compound  space group  case  method  remark  computed band gap [eV]  expt.
(11-20)-oriented trigonal CoAgK2H6 surface  No. 164  8.4 Å film  HISS  -  3.39  -
Hg4ZnSe2Te3  R3m  (11-20) surface, 6.6 Å film  DFT (PBEsol)  -  0.88  -
tetragonal PtCuSrGe2  No. 119  -  HISS  -  0.00  -
triclinic In2Lu6S11O  No. 1  -  DFT (PBEsol)  -  1.74  -
PuOCl  P4/nmm  -  DFT (r2SCAN)  doubtful  0.00  -
rhombohedral MoCo2Si3  No. 160  -  vdW-DF3-opt2  -  0.26  -
ZrVSb  -  (100) film, about 8 Å thick (on the ordered crystal's own axes), with As for the outermost Sb  DFT (r2SCAN)  doubtful  0.00  -
hcp copper  -  -  optB88-vdW  -  0.00  Cu (Fm-3m): band gap = 0 eV (a metal, no gap)
(11-20)-oriented rhombohedral ordered CdS0.5Te0.5 surface  No. 160  8.7 Å film  hybrid DFT (HSE06)  -  2.25  -
Co2ZnSi  -  (110) film, about 11 Å thick (on the ordered crystal's own axes), with Fe for the outermost Co  HSEsol  -  0.00  -
CrAlF6  R-3  (11-20) surface, 5.0 Å film  PBEsol+DMFT  -  4.27  -
monoclinic barium pyroselenite (BaSe2O5)  No. 15  sheet, 2 layers  TASK  -  4.19  -
artroeite (H2PbAlO2F3)  -  (010) face, 11.6 Å film  hybrid DFT (HSE06)  -  5.39  -
Be3HgMgZnTe6  Cm  -  DFT (PBEsol)  -  0.86  -
Mg2PtS4  Imma  -  DFT (r2SCAN)  -  0.29  -
tetragonal Ag3Sc2  No. 139  -  DFT (r2SCAN)  -  0.00  -
(101)-oriented tetragonal Sn2Ni4Ca surface  No. 140  5.4 Å film  r2SCAN+rVV10+SOC  -  0.00  -
(11-20)-oriented rhombohedral ZnCuPt2 surface  No. 166  6.9 Å film  optB88-vdW  -  0.00  -
monoclinic Pd2PtIrGe4  No. 6  -  DFT (PBEsol)  -  0.00  -
La3Ni3Ge2  Cmcm  -  hybrid DFT (HSE06)  -  0.00  -
(11-20)-oriented hexagonal IrV2C surface  No. 194  4.2 Å film  hybrid DFT (HSE06)  -  0.00  -
(11-20)-oriented hexagonal Nb2CN surface  No. 187  6.0 Å film  v2-sregTM  -  0.00  -
SrAg5Se4  Immm  (100) surface, 4.2 Å film  DFT (r2SCAN)  -  0.00  -
AgCuO2  P21/c  (001) surface, 7.2 Å film  DFT (PBEsol)  -  0.00  -